amorphous 2:1:3 indium-gallium-zinc oxide, Zn atom (with a share of the trapped electrons; neighbours O at 1.95 and 2.01 Å; nearest metal Zn at 2.43 Å; 1.57 Å from the defect) at an O vacancy (charge 0; the missing O was bonded to 1 In, 1 Ga and 2 Zn; nearest metals Zn at 1.6 Å, Zn at 1.6 Å, In at 2.0 Å, Ga at 2.3 Å and Zn at 3.3 Å)
functional: LAK ΔSCF on r²SCAN geometries
remark: not checked against measurements; a learned potential made the glass
core-level Zn 2p binding-energy shift (relative to its element's mean in the defect-free film): 0.07 eV

gas-phase dissociation YCl2(NMe2)⁻ → YCl(NMe2) + Cl⁻
functional: ωB97M-V//ωB97X-D3(BJ)
remark: not checked against measurements
dissociation energy at 0 K: 2.82 eV

amorphous 5:1:3 indium-gallium-zinc oxide, nearest metal to an H on metal at an O vacancy holding one H (charge -1; with two electrons trapped on metals)
functional: LAK on r²SCAN geometries
remark: such values missed their lab check, which had only other elements; a learned potential made the glass; most sites may ionize in a larger cell; most sites are probably less stable than at charge +1
size of the quadrupole coupling C_Q of ¹¹⁵In (mean over 5 sites where that is In): 256 MHz
size of the quadrupole coupling C_Q of ¹¹⁵In (lowest of 5 sites where that is In): 142 MHz
size of the quadrupole coupling C_Q of ¹¹⁵In (highest of 5 sites where that is In): 335 MHz
scatter (1σ) of the size of the quadrupole coupling C_Q of ¹¹⁵In (over 5 sites where that is In): 70 MHz

the reactant complex of the gas-phase ligand exchange TiCpCl3 + AlCl3 → TiCl4 + AlCpCl2, singlet
functional: ωB97X-D3(BJ)
entropy at 298 K and 1 bar relative to the separated reactants: -181.8 J/(mol K)
Cl-Al distance (additional bond between the two reactants): 2.32 Å
Cl-Al Mayer bond order (additional bond between the two reactants): 0.58
total Hirshfeld charge on the first reactant's atoms: 0.31 e

amorphous indium gallium oxide with an atomic In:Ga ratio of 2:1, O atom (bonded to 1 In and 2 Ga at 1.86 to 2.15 Å) (the higher in coupling of 2 such), no defects, quench #4
functional: HSE06 on r²SCAN geometries
remark: such values missed their lab check; a learned potential made the glass
quadrupole coupling C_Q of ¹⁷O: 6.49 MHz

F-covered amorphous SiO₂ (4.1 F atoms/nm²), ligand transfer F* + Zn(CH3)2 → CH3* + ZnF(CH3), which hands CH3 to a top Si atom (originally bonded to 3 O and 1 F), simulation cell with a 1.45 nm² cross-section parallel to the surface
functional: ωB97M-V//r²SCAN+rVV10
remark: not checked against measurements; one patch of a glass that a learned potential made; the surface is metastable, as it has a lower form
adsorption energy before reaction (negative if bound): -0.40 eV
reaction energy (from the separated reactants to the separated products): 0.28 eV
reaction energy (from the separated reactants to the adsorbed products, before desorption): -0.17 eV
desorption energy of the gaseous product: 0.45 eV

clean m-HfO₂(1̄11), surface Hf atom (bonded to 6 O and H, and to C of the adsorbate; 1.5 Å below the adsorbate-free surface's top heavy atom) beside intact adsorbed ZrCp(NMe2)3, θ = 0.76 nm⁻²
functional: HSE06 ΔSCF on r²SCAN+rVV10 geometries
remark: its lab check passed, but had no case like this; its calibration, in a metal, may not carry over; less sure for a transition metal in a compound
core-level Hf 4f7/2 binding energy (from the vacuum level of the adsorbate-free surface, calibrated to one measured line): 21.59 eV

amorphous indium gallium oxide with an atomic In:Ga ratio of 1:5, O atom (of a hydroxyl; neighbours Ga at 1.83 Å (which has 4 O); H at 0.983 Å; 0.98 Å from the defect) at interstitial H (charge -1; as a hydroxyl; nearest metals Ga at 2.3 Å, Ga at 2.5 Å, Ga at 2.6 Å, Ga at 2.7 Å and Ga at 2.7 Å)
functional: LAK on r²SCAN geometries
remark: such values missed their lab check; a learned potential made the glass; metals trap two of the electrons, and in HSE06 such forms are almost never as stable as charge +1; includes a lasting rearrangement of the glass; the sign means little, as η is near 1
quadrupole coupling C_Q of ¹⁷O: -5.84 MHz
field-gradient asymmetry η: 0.96

a bilayer of GaSe-type GaInS2 (S-Ga-In-S from the bottom) on HfSe2 in AbC CbbC stacking, sites lettered from the bottom, anions in capitals, strained to a common lattice
functional: DFT-LDA
remark: not checked against measurements
energy relative to AbC AccA stacking: 69.58 meV per unit cell
interlayer spacing between the facing atomic planes: 3.598 Å
electrostatic potential step (vacuum above minus below): -209.8 mV

4H-SiC, N–vacancy defect pair (N_{C}–Va_{Si}), hexagonal C site plus cubic (k) Si site, M(q = -1) = 2 μ_B, M(q = -2) = 1 μ_B
functional: HISS
remark: such values missed their lab check
relaxation energy (charge -1, from the geometry of charge -2): 0.40 eV
Huang Rhys factor (charge -1, from the geometry of charge -2): 5.4
effective phonon energy (charge -1, along the -1/-2 configuration coordinate): 67 meV
relaxation energy (charge -2, from the geometry of charge -1): 0.43 eV
Huang Rhys factor (charge -2, from the geometry of charge -1): 5.5
effective phonon energy (charge -2, along the -1/-2 configuration coordinate): 70 meV

cation-codoped polar orthorhombic ZrO₂ containing Y (6.25% of cation sites) and Mo (3.12% of cation sites), stress-free, single Zr₂₉Y₂MoO₆₄ special quasirandom structure, collective polarization reversal through the Pbcm intermediate with oxygen crossing the cation planes
functional: r²SCAN+rVV10
remark: this method missed its lab check; real films switch at far lower fields
intrinsic coercive field from the path's steepest slope (forward): 13.7 MV/cm
intrinsic coercive field from the path's steepest slope (backward): 13.7 MV/cm

F-for-O substitution in amorphous In-Ga oxide with 1 In to every 2 Ga, oxygen position formerly bound to one gallium (1.82 Å) and two indium atoms (2.10, 2.21 Å)
functional: HSE06 (relaxed in HSE06)
remark: a learned potential made the glass; not checked against measurements; one site in one model
Fermi level, counted upwards from the conduction band minimum, at which the ion takes two electrons and parts into a neutral O vacancy and a distant ion (charge +1): 0.39 eV